DFT results

Formula & System & Functional & Remark & Si 2p chemical shift from the average binding energy in the bulk-like region of the elemental Si [eV] & ΔE$_B$(Si 2p, initial state) relative to the Si interior mean [eV] & Si 2p binding-energy shift due to final-state effects (reference: average line inside the silicon) [eV] \\
\hline
SiO$_2$ on (001) silicon (model 2) & Si atom (bonded to 1 O at 1.64 Å and 3 Si at 2.36 to 2.40 Å; 2.3 Å into the Si from the interface) in a stack & PBEsol ΔSCF on HSE06 geometries & atoms' shifts narrowly missed their lab check; one small model of the interface; the frozen core made Si's shifts 12% too large in test molecules & 0.78 & 0.50 & 0.28 \\